Calculations on UMn [Fd-3m] with DFT-r2SCAN yield a bulk modulus of 97 GPa. Calculations on In2Ba2Sb3 [C2/m, monoclinic] with DFT-r2SCAN yield a bulk modulus of 31 GPa.